First-principles data

With r2SCAN, we obtain for Mg2TaN3 [C2/c, No. 15] a bulk modulus of 207 GPa.